NbRuZn (P63/mmc) by GGA-PBEsol → density 9.755 g/cm³, mean distance to the nearest neighbour 2.572 Å, lattice constant a 4.358 Å, lattice constant c 5.367 Å, mean distance from the Zn site to its 11 nearest neighbours 2.730 Å
Al5NiPd4 (P4/mmm) by GGA-PBEsol → volume 13.6 Å³/atom
Al2TaZn (I-4m2) by GGA-PBEsol → elastic constant C13 70.00 GPa, elastic constant C33 245.7 GPa, elastic constant C44 101.6 GPa, Drude plasma energy (mean over directions) 4.361 eV, Drude plasma energy (in the basal plane) 4.378 eV, Drude plasma energy (along c) 4.327 eV
Ca4NSbTe (Cmcm) by GGA-PBEsol → lowest optical phonon at the zone centre (negative if imaginary) 76.20 cm⁻¹
InNZr2 (R-3m) by WC → density of states within about 0.2 eV of the Fermi level 0.449 states/eV per atom, mean Fermi velocity 3.638 10⁵ m/s
AgF4Mg (P21/c) by HSE → computed band gap 0.00 eV
Cd2Pb2SSe2Te (Amm2) by GGA-PBEsol → lowest optical phonon at the zone centre (negative if imaginary) 14.12 cm⁻¹
As4NbO4Ta3 (P1) by r²SCAN → density of states within about 0.4 eV of the Fermi level 0.338 states/eV per atom
LaFe2Ge2 (I4/mmm), -0.8% uniaxial strain along [100] by r²SCAN → density of states within about 0.2 eV of the Fermi level 0.712 states/eV per atom, energy relative to the unstrained cell 0.602 meV/atom, uniaxial stress, positive in tension -1.336 GPa
CsBrF2 (Pnnm), +1.5% biaxial strain in the (010) plane, other dimensions held by r²SCAN → energy relative to the unstrained cell 1.069 meV/atom, mean in-plane stress, positive in tension 0.394 GPa
Ag2AsBaCaP (C2/m) by evGW0@r²SCAN → computed band gap 0.29 eV
Rb3CdH5 (I4/mcm) by GGA-PBEsol → bulk modulus 15 GPa
Zr4In3 (P6/mmm) by MACE-MPA-0 (machine-learned potential) → lowest optical phonon at the zone centre (negative if imaginary) 77.86 cm⁻¹
Li5Ni (P-62m) by GGA-PBEsol → bulk modulus 26 GPa
CGaV2 (R3m) by MACE-MPA-0 (machine-learned potential) → volume 12.0 Å³/atom
Ge5PbSi2 (Pmm2) by HISS (remark: doubtful) → computed smallest direct gap 0.851 eV
Zn5S2SeTe2 (R3m) by DFT-LDA → energy of formation -0.62 eV/atom
KNa3C4N4 (Fmm2) by DFT-LDA → hole mass (harmonic mean over directions) 3.617 m_e
Al2NiPt (P4/mmm), -1.6% uniaxial strain along [001] by DFT-LDA → density of states within about 0.2 eV of the Fermi level 0.400 states/eV per atom, mean Fermi velocity 6.919 10⁵ m/s
BaLa4Mg2O10Sr (I422) by r²SCAN+D3(BJ)-ATM → volume 15.0 Å³/atom
wurtzite boron monophosphide (P63mc), +1% uniaxial strain along [11-20] by evGW@r²SCAN → computed band gap 1.90 eV; vs expt.: unstrained BP (zincblende, F-43m): band gap = 2.1 eV (300 K)
Ag4Ba3CaSn4 (C2) by rev-vdW-DF2 (remark: doubtful: it includes the strain energy of another functional's geometry) → energy of formation -0.49 eV/atom
BaF5Sc (P4/mmm), on the lattice of BaYF5 by HSE → computed band gap 6.74 eV
KNaTl2I4 (P2/m), +1.5% uniaxial strain along [100] by DFT-LDA → volume 37.8 Å³/atom